Calculated properties

amorphous InZnO_x (In/Zn = 1/5), Zn atom (bonded to 4 O; 2.72 Å from the defect) at interstitial H (charge -1; as H on metal; nearest metals Zn at 1.7 Å, Zn at 1.8 Å, Zn at 2.2 Å, Zn at 2.7 Å and Zn at 2.7 Å) by r2SCAN (remark: not checked against measurements; a learned potential made the glass; usually not the lowest form at this charge; without the cell's charged background, about 0.2 eV higher per unit of positive charge; with the core hole its sign may differ) → initial-state zinc 1s core-electron binding energy minus its mean value in the film without defects 0.55 eV, initial-state contribution to the Zn 1s binding energy shift, referenced to the same atom with no defect present -0.03 eV
amorphous Ga-Zn oxide (Ga:Zn = 1:5), Zn atom (bonded to 4 O; 3.41 Å from the defect) at an O vacancy (charge 0; the missing O was bonded to 1 Ga and 3 Zn; nearest metals Zn at 1.4 Å, Zn at 1.8 Å, Zn at 1.9 Å, Ga at 3.0 Å and Zn at 3.4 Å) by r2SCAN (remark: not checked against measurements; a learned potential made the glass; includes a lasting rearrangement of the glass; with the core hole its sign may differ) → initial-state zinc 1s core-electron binding energy minus its mean value in the film without defects 0.12 eV, initial-state contribution to the Zn 1s binding energy shift, referenced to the same atom with no defect present -0.16 eV
amorphous 2:1:2 indium-gallium-zinc oxide, Zn atom (bonded to 4 O; to 5 O without the defect; 2.03 Å from the defect) at an O vacancy (charge +2; the missing O was bonded to 2 In, 1 Ga and 1 Zn; nearest metals Zn at 2.0 Å, Ga at 2.5 Å, In at 2.6 Å, In at 2.7 Å and Ga at 2.8 Å) by r2SCAN (remark: not checked against measurements; a learned potential made the glass; without the cell's charged background, about 0.2 eV higher per unit of positive charge; with the core hole its sign may differ) → initial-state zinc 1s core-electron binding energy minus its mean value in the film without defects -0.21 eV, initial-state contribution to the Zn 1s binding energy shift, referenced to the same atom with no defect present 0.32 eV
a-InGaZnO₄ (cooling rate 3 K/ps), Zn atom (bonded to 4 O; 2.67 Å from the defect) at an O vacancy with one H 4.4 Å away (charge +1; as H on metal; the missing O was bonded to 2 Ga and 1 Zn; the metals nearest to the vacant site are Ga at 1.8 Å, Ga at 2.0 Å, Zn at 2.7 Å, Zn at 2.9 Å and Zn at 3.2 Å) by r2SCAN (remark: not checked against measurements; a learned potential made the glass; without the cell's charged background, about 0.2 eV higher per unit of positive charge; with the core hole its sign may differ) → initial-state zinc 1s core-electron binding energy minus its mean value in the film without defects -0.12 eV, initial-state contribution to the Zn 1s binding energy shift, referenced to the same atom with no defect present 0.26 eV
amorphous In-Ga-Zn oxide (In:Ga:Zn = 2:1:3), Zn atom (bonded to 4 O; to 5 O without the defect; 3.76 Å from the defect) at an O vacancy holding one H (charge -1; as H on metal; the missing O was bonded to 2 In and 2 Zn; nearest metals Zn at 1.7 Å, In at 1.8 Å, Zn at 2.0 Å, In at 2.4 Å and In at 3.5 Å) by r2SCAN (remark: not checked against measurements; a learned potential made the glass; it may ionize in a larger cell; metals trap two of the electrons, and in HSE06 such forms are almost never as stable as charge +1; without the cell's charged background, about 0.2 eV higher per unit of positive charge; with the core hole its sign may differ) → initial-state zinc 1s core-electron binding energy minus its mean value in the film without defects -0.21 eV, initial-state contribution to the Zn 1s binding energy shift, referenced to the same atom with no defect present -0.05 eV
amorphous In-Ga-Zn oxide (In:Ga:Zn = 1:3:6), Zn atom (bonded to 5 O; 3.63 Å from the defect) at interstitial H (charge -1; as H on metal; nearest metals Zn at 1.7 Å, Ga at 1.7 Å, Zn at 2.5 Å, Zn at 2.9 Å and Zn at 3.1 Å) by r2SCAN (remark: not checked against measurements; a learned potential made the glass; usually not the lowest form at this charge; without the cell's charged background, about 0.2 eV higher per unit of positive charge; with the core hole its sign may differ) → initial-state zinc 1s core-electron binding energy minus its mean value in the film without defects -0.06 eV, initial-state contribution to the Zn 1s binding energy shift, referenced to the same atom with no defect present -0.03 eV
amorphous InZnO_x (In/Zn = 1/2), Zn atom (bonded to 4 O; to 3 O without the defect; 3.42 Å from the defect) at an O vacancy holding one H (charge +1; as H on metal; the missing O was bonded to 1 In and 3 Zn; nearest metals Zn at 1.9 Å, Zn at 2.0 Å, In at 2.3 Å, Zn at 2.6 Å and Zn at 3.4 Å) by r2SCAN (remark: not checked against measurements; a learned potential made the glass; without the cell's charged background, about 0.2 eV higher per unit of positive charge; with the core hole its sign may differ) → initial-state zinc 1s core-electron binding energy minus its mean value in the film without defects 0.24 eV, initial-state contribution to the Zn 1s binding energy shift, referenced to the same atom with no defect present -0.71 eV
amorphous Ga-Zn oxide (Ga:Zn = 1:1), Zn atom (bonded to 4 O; 3.99 Å from the defect) at interstitial H (charge -1; as H on metal; nearest metals Ga at 1.5 Å, Zn at 2.8 Å, Zn at 2.9 Å, Ga at 3.1 Å and Ga at 3.2 Å) by r2SCAN (remark: not checked against measurements; a learned potential made the glass; usually not the lowest form at this charge; without the cell's charged background, about 0.2 eV higher per unit of positive charge; with the core hole its sign may differ) → initial-state zinc 1s core-electron binding energy minus its mean value in the film without defects -0.01 eV, initial-state contribution to the Zn 1s binding energy shift, referenced to the same atom with no defect present -0.08 eV
amorphous In-Zn oxide (In:Zn = 1:1), Zn atom (bonded to 4 O; 3.57 Å from the defect) at an O vacancy (charge +2; the missing O was bonded to 2 In and 2 Zn; nearest metals Zn at 2.4 Å, In at 2.5 Å, Zn at 2.7 Å, In at 2.8 Å and Zn at 2.9 Å) by r2SCAN (remark: not checked against measurements; a learned potential made the glass; without the cell's charged background, about 0.2 eV higher per unit of positive charge; with the core hole its sign may differ) → initial-state zinc 1s core-electron binding energy minus its mean value in the film without defects 0.10 eV, initial-state contribution to the Zn 1s binding energy shift, referenced to the same atom with no defect present 0.05 eV
amorphous 5:1:6 indium-gallium-zinc oxide, Zn atom (bonded to 4 O; 3.22 Å from the defect) at an O vacancy (charge 0; the missing O was bonded to 4 Zn; nearest metals Zn at 1.5 Å, Zn at 1.6 Å, Zn at 1.7 Å, Zn at 2.9 Å and Zn at 3.2 Å) by r2SCAN (remark: not checked against measurements; a learned potential made the glass; with the core hole its sign may differ) → initial-state zinc 1s core-electron binding energy minus its mean value in the film without defects 0.16 eV, initial-state contribution to the Zn 1s binding energy shift, referenced to the same atom with no defect present 0.33 eV
amorphous InZnO_x (In/Zn = 1/3), Zn atom (bonded to 4 O and 1 H; to 4 O without the defect; 1.81 Å from the defect) at an O vacancy holding two H (charge 0; as two H on metals; the missing O was bonded to 1 In and 3 Zn; nearest metals In at 2.0 Å, Zn at 2.1 Å, Zn at 2.1 Å, Zn at 2.3 Å and In at 3.3 Å) by r2SCAN (remark: not checked against measurements; a learned potential made the glass; with the core hole its sign may differ) → initial-state zinc 1s core-electron binding energy minus its mean value in the film without defects 0.37 eV, initial-state contribution to the Zn 1s binding energy shift, referenced to the same atom with no defect present -0.37 eV
amorphous Ga-Zn oxide (Ga:Zn = 1:2), Zn atom (bonded to 4 O; 3.27 Å from the defect) at an O vacancy holding two H (charge 0; as two H on metals; the missing O was bonded to 1 Ga and 3 Zn; nearest metals Ga at 1.8 Å, Zn at 2.1 Å, Zn at 2.2 Å, Zn at 3.1 Å and Zn at 3.2 Å) by r2SCAN (remark: not checked against measurements; a learned potential made the glass; includes a lasting rearrangement of the glass; with the core hole its sign may differ) → initial-state zinc 1s core-electron binding energy minus its mean value in the film without defects 0.34 eV, initial-state contribution to the Zn 1s binding energy shift, referenced to the same atom with no defect present 0.25 eV
amorphous In-Ga-Zn oxide (In:Ga:Zn = 5:1:3), Zn atom (bonded to 4 O; 3.31 Å from the defect) at an O vacancy holding two H (charge +2; as one H on metal and a hydroxyl; the missing O was bonded to 2 In and 2 Zn; nearest metals In at 1.9 Å, Zn at 2.1 Å, Zn at 2.2 Å, In at 2.6 Å and Zn at 3.7 Å) by r2SCAN (remark: not checked against measurements; a learned potential made the glass; without the cell's charged background, about 0.2 eV higher per unit of positive charge; with the core hole its sign may differ) → initial-state zinc 1s core-electron binding energy minus its mean value in the film without defects 0.19 eV, initial-state contribution to the Zn 1s binding energy shift, referenced to the same atom with no defect present 0.00 eV
amorphous 1:2:1 indium-gallium-zinc oxide, Zn atom (bonded to 4 O; 3.55 Å from the defect) at interstitial H (charge +1; as a hydroxyl; nearest metals Zn at 2.4 Å, Ga at 2.4 Å, In at 2.6 Å, In at 2.6 Å and In at 2.7 Å) by r2SCAN (remark: not checked against measurements; a learned potential made the glass; without the cell's charged background, about 0.2 eV higher per unit of positive charge; with the core hole its sign may differ) → initial-state zinc 1s core-electron binding energy minus its mean value in the film without defects 0.42 eV, initial-state contribution to the Zn 1s binding energy shift, referenced to the same atom with no defect present -0.01 eV
amorphous In-Ga-Zn oxide (In:Ga:Zn = 1:3:2), Zn atom (bonded to 4 O; 2.32 Å from the defect) at interstitial H (charge -1; as H on metal; nearest metals Ga at 1.6 Å, Zn at 2.3 Å, Zn at 2.4 Å, Ga at 2.7 Å and Zn at 3.1 Å) by r2SCAN (remark: not checked against measurements; a learned potential made the glass; usually not the lowest form at this charge; without the cell's charged background, about 0.2 eV higher per unit of positive charge; with the core hole its sign may differ) → initial-state zinc 1s core-electron binding energy minus its mean value in the film without defects 0.55 eV, initial-state contribution to the Zn 1s binding energy shift, referenced to the same atom with no defect present 0.37 eV
amorphous GaZnO_x (Ga/Zn = 5/1), Zn atom (bonded to 4 O; 3.44 Å from the defect) at interstitial H (charge -1; as a hydroxyl; nearest metals Ga at 2.4 Å, Ga at 2.5 Å, Ga at 2.5 Å, Ga at 2.7 Å and Ga at 2.9 Å) by r2SCAN (remark: not checked against measurements; a learned potential made the glass; metals trap two of the electrons; includes a lasting rearrangement of the glass; without the cell's charged background, about 0.2 eV higher per unit of positive charge; with the core hole its sign may differ) → initial-state zinc 1s core-electron binding energy minus its mean value in the film without defects 0.24 eV, initial-state contribution to the Zn 1s binding energy shift, referenced to the same atom with no defect present 0.04 eV